formula	space group	case	functional	remark	result	measured
tetragonal Mg3Lu4Al	P4/mmm, No. 123	ε_biax = +1.2% in the (001) plane	DFT-r2SCAN	-	ε⊥ (normal to the (001) plane) -1.353 %	-
trigonal Ge3Cl4Br2	P-3m1, No. 164	keeping the Sn3Cl4Br2 lattice	r2SCAN+rVV10	-	hole conductivity effective mass (directional harmonic mean) 1.704 m_0	-
Hf2NbB4	Immm	-	TPSS	doubtful: it includes the strain energy of another functional's geometry	ΔEf -0.86 eV per atom	-
rhombohedral Ta3In2Se6	R32, No. 155	-	PET-MAD-S 1.6 (machine-learned potential)	-	ΔEf -0.81 eV per atom	-
trigonal ordered Mg0.5Hg0.25Cd0.25Se	P3m1, No. 156	-	PET-OMat-S+D3(BJ) (machine-learned potential)	-	V/N 27.5 Å³ per atom	-
C4H5IN2O	P-1	-	rVV10	-	hole conductivity effective mass (directional harmonic mean) 2.981 m_0	-
monoclinic InAl7As7Bi	Cm, No. 8	-	DFT-PBEsol	-	average electron effective mass 0.08 m_0	-
orthorhombic ScLiAlSn	Pmmm, No. 47	keeping the ScAgAlSn lattice	DFT-r2SCAN	-	N(E) within ~0.2 eV of EF 0.284 states/eV per atom; ⟨vF⟩ 6.939 10⁵ m/s; shear modulus (VRH average) 49.91 GPa; Young's modulus (Voigt–Reuss–Hill average) 117.5 GPa; Hill-averaged Poisson ratio 0.178; longitudinal sound velocity vl (polycrystalline) 5.486 km/s	-
monoclinic In3Ga2AlP6	Pm, No. 6	-	PET-OMat-S (machine-learned potential)	-	θD from the mean sound velocity 353.2 K	-
Mn5Au	Cmmm	-	optB86b-vdW	-	magnetic moment 0.00 μB/atom	-
triclinic C6H6N2O2Te	P-1, No. 2	under an applied pressure of 2 GPa	r2SCAN+D3(BJ)	without LO-TO splitting	highest optical phonon frequency at Γ 3463 cm^-1	-
rhombohedral Cu3TaS3Te	R3m, No. 160	ε_[1-100] = -2%, uniaxial	DFT-r2SCAN	-	V/N 21.8 Å³ per atom	-
hexagonal SrAgPb	P-62m, No. 189	-	DFT (LDA)	-	theoretical energy gap 0.00 eV	-
tetragonal CsRb2RhO4	I-4m2, No. 119	ε_[001] = -3%, uniaxial	DFT-r2SCAN	-	V/N 20.3 Å³ per atom	-
tetragonal Ti8Ru	I4/mmm, No. 139	under an applied pressure of 12 GPa	DFT-PBEsol	-	V/N 14.6 Å³ per atom	-
MgZn3Se2Te2	Cmmm	on the lattice of MgCd3Se2Te2	DFT-r2SCAN	-	mean NN distance 2.805 Å; Zn-site bond length averaged over the 6 nearest neighbours 2.935 Å	-
monoclinic K2TeBr4I2	C2/m, No. 12	ε_biax = -3% in the (010) plane	DFT-r2SCAN	-	hole conductivity effective mass (directional harmonic mean) 1.000 m_0; strain energy 4.849 meV atom⁻¹; mean in-plane stress σ∥ (positive = tensile) -0.655 GPa	-
Nb2GeSTe	P3m1	-	r2SCAN+D3(BJ)	-	ΔEf -0.57 eV per atom	-
rhombohedral Hg7Se5Te2	R3m, No. 160	keeping the Cd7Se5Te2 lattice	DFT-r2SCAN	-	mean NN distance 2.681 Å; Hg-site bond length averaged over the 4 nearest neighbours 2.712 Å	-
orthorhombic CuW3	Immm, No. 71	keeping the TiW3 lattice	DFT (LDA)	-	N(E) within ~0.2 eV of EF 0.789 states/eV per atom; ⟨vF⟩ 3.708 10⁵ m/s	-
cubic V3IrN	Pm-3m, No. 221	-	PBEsol+DMFT	-	maximum dynamically screened moment of a d shell in the paramagnetic state 0.242 Bohr magnetons; maximum instantaneous local moment of a d shell 1.835 Bohr magnetons; mass enhancement factor 1.318	-
SrCaSnGeSe4	P-1	-	DFT-r2SCAN	-	ΔE relative to the P2/m configuration -25.27 meV atom⁻¹	-
YAlSi2	P-3m1	-	DFT (LDA)	-	N(E) within ~0.2 eV of EF 0.269 states/eV per atom	-
monoclinic CsKLaBiS4	P2/m, No. 10	-	PET-OMat-S+D3(BJ) (machine-learned potential)	-	incompressibility 40 GPa	-
CdS	P3m1	-	GW (G₀W₀@PBE)	-	theoretical energy gap 1.88 eV	CdS (β): band gap 2.5 eV (single crystal)
trigonal Nb2Co	P-3m1, No. 164	ε_biax = -2% in the (0001) plane	DFT-PBEsol	-	a 4.310 Å; length of lattice vector c 5.501 Å; density ρ 9.184 g cm⁻³; mean NN distance 2.647 Å; shortest Nb–neighbor distance in the first coordination shell 2.641 Å; maximum distance from Nb to its first-shell neighbors 3.153 Å	-
orthorhombic CoAgInBi	Pmn2_1, No. 31	ε_[100] = -1.5%, uniaxial	PBEsol+DMFT	-	theoretical energy gap 0.00 eV	-
monoclinic Ti5VC6	C2/m, No. 12	-	SevenNet-0 (machine-learned potential)	-	V/N 10.0 Å³ per atom	-
trigonal Ge4Sb2Te7	-	-	r2SCAN+rVV10	-	average electron effective mass 0.09 m_0	-
monoclinic Sn2TiSe5S	Cm, No. 8	-	DFT (LDA)	-	N(E) within ~0.2 eV of EF 0.265 states/eV per atom	-
C2I4O2Pt2	C2/c	-1.6% biaxial strain in the (010) plane	rev-vdW-DF2	-	hole conductivity effective mass (directional harmonic mean) 1.958 m_0	-
tetragonal FeCo5Ga4	P4/mmm, No. 123	ε_biax = -0.8% in the (100) plane	DFT-PBEsol	-	length of lattice vector c 14.03 Å; density ρ 9.226 g cm⁻³; mean NN distance 2.444 Å; shortest Fe–neighbor distance in the first coordination shell 2.415 Å; maximum distance from Fe to its first-shell neighbors 2.415 Å; ε⊥ (normal to the (100) plane) 1.131 %	-